{"compound": "Sn atom dissolved interstitially in amorphous Zr2Al2O7", "system": "charge state +2, averaged over cells", "method": "r2SCAN", "remark": "a learned potential made the glass", "Bader charge of Sn (at the transition state of migration) [e]": 1.42, "net spin moment (at the transition state of migration) [μB]": 0.0, "distance from Sn to its nearest atom (at the transition state of migration) [Å]": 2.01, "strain energy of the glass (at the transition state of migration) [eV]": 6.03}
{"compound": "baddeleyite-type hafnium oxide", "system": "substitutional tin on the hafnium site adjacent to substitutional lutetium on the hafnium site, charge -1, atom: Sn with 7 O at 2.00 to 2.52 Å, part of the defect", "method": "r2SCAN", "Bader charge of Sn (ground state) [e]": 2.56}
{"compound": "Sn atom dissolved interstitially in amorphous La2O3", "system": "charge state +2, averaged over cells", "method": "r2SCAN", "remark": "a learned potential made the glass", "Bader charge of Sn (at the start of migration) [e]": 1.23, "net spin moment (at the start of migration) [μB]": 0.0, "distance from Sn to its nearest atom (at the start of migration) [Å]": 2.04, "strain energy of the glass (at the start of migration) [eV]": 1.66}
{"compound": "dimolybdenum carbide (Mo2C)", "space_group": "Pbcn, no. 60", "system": "tin diffusion by exchange with a vacancy, replacing molybdenum, paired with a molybdenum vacancy, with a < c < b", "method": "r2SCAN", "Bader charge of Sn (at the transition state) [e]": 0.68, "magnetic moment of Sn (at the transition state) [μB]": 0.01, "relaxation volume (at the transition state) [Å³]": 2.1, "shortest Sn-C distance (at the transition state) [Å]": 2.24, "shortest Sn-Mo distance (at the transition state) [Å]": 2.65}
{"compound": "cubic indium phosphide", "space_group": "F-43m, no. 216", "system": "phosphorus monovacancy adjacent to substitutional tin on the indium site, charge 0, atom: Sn with 3 P at 2.60 to 2.64 Å, part of the defect", "method": "r2SCAN", "remark": "the vacancy's electrons may be shared out unevenly", "Bader charge of Sn (ground state) [e]": 0.60}
{"compound": "OsAl", "space_group": "Pm-3m, no. 221", "system": "tin diffusion by exchange with a vacancy, Os-site substitutional–vacancy pair, vacancy also on the Os site", "method": "r2SCAN", "Bader charge of Sn (at the transition state) [e]": -0.34, "magnetic moment of Sn (at the transition state) [μB]": 0, "relaxation volume (at the transition state) [Å³]": 10.6, "shortest Sn-Al distance (at the transition state) [Å]": 2.75, "shortest Sn-Os distance (at the transition state) [Å]": 2.88}
{"compound": "TiSi2", "space_group": "Fddd", "system": "added Sn atom, having taken the site of one Si, which it pushed off", "method": "r2SCAN", "Bader charge of Sn [e]": -0.29, "magnetic moment of Sn [μB]": 0, "relaxation volume [Å³]": 28.1, "shortest Sn-Ti distance [Å]": 2.65, "shortest Sn-Si distance [Å]": 2.65}